First-principles data

## NdAlGe2O7 [P21/c, monoclinic]
r2SCAN results
hole eff. mass (a direction): 1.4 m_e
mh* along b: 3.8 m_e
effective hole mass along the ab-plane normal: 37 m_e

## TlCeAgS3 [Cmcm]
r2SCAN+rVV10 results
hole eff. mass (a direction): 1.4 m_e
hole mass parallel to the c-axis: 1.5 m_e
mh* along b: 2.2 m_e

## NH4GaBP2O8(OH) [P21/c, monoclinic]
r2SCAN results
hole mass parallel to the c-axis: 1.4 m_e

## CsRbCuBr4 [P21/m, monoclinic]
r2SCAN+rVV10 results
mh* along b: 0.44 m_e
hole effective mass along [101]: 12 m_e

## AgNiF3 [Cmcm, orthorhombic]
r2SCAN+U results
hole eff. mass (a direction): 1.6 m_e
hole mass parallel to the c-axis: 12 m_e
mh* along b: 36 m_e

## CsNa2BN2 [I4/mmm, tetragonal]
r2SCAN results
hole effective mass in the ab plane: 5.2 m_e
hole mass parallel to the c-axis: 1.4 m_e

## Cu2MnSiSe4 [I-42m]
r2SCAN results
hole effective mass in the ab plane: 1.4 m_e
hole mass parallel to the c-axis: 1.5 m_e

## MgIrTaO6 [P42nm]
r2SCAN results
hole effective mass in the ab plane: 4.7 m_e
hole mass parallel to the c-axis: 18 m_e

## orthorhombic NdGaO3
r2SCAN results
hole mass parallel to the c-axis: 2.8 m_e
hole eff. mass (a direction): 2.9 m_e
mh* along b: 3.5 m_e

## BaCl2·H2O [Pnma, orthorhombic]
r2SCAN results
hole eff. mass (a direction): 1.5 m_e
mh* along b: 2.9 m_e
hole mass parallel to the c-axis: 4.6 m_e

## Ti2Pt2GaSb [I-42d, tetragonal]
r2SCAN results
hole effective mass in the ab plane: 1.5 m_e
hole mass parallel to the c-axis: 1.6 m_e

## Nd2WO6 [C2/c]
r2SCAN results
hole mass parallel to the c-axis: 0.92 m_e

## K3Nd2SbTe6 [C2/m, monoclinic]
r2SCAN+rVV10 results
mh* (4° from a): 1.0 m_e
mh* along b: 1.1 m_e
hole effective mass at 4° from the normal to the ab plane: 9.8 m_e

## Rb2ZrMo3O12 [C2/c, monoclinic]
r2SCAN results
mh* along b: 12 m_e
mh* (15° from a): 33 m_e
hole effective mass at 15° from the normal to the ab plane: 41 m_e

## C10H10O2 [P-1, triclinic]
r2SCAN+rVV10 results
mh* (12° from c): 6.8 m_e
hole mass 24° off [110]: 16 m_e
hole effective mass along [1−10]: 42 m_e

## Mg(HSO4)2·H2O [P21/c, monoclinic]
r2SCAN+rVV10 results
mh* along b: 9.6 m_e
hole eff. mass (a direction): 17 m_e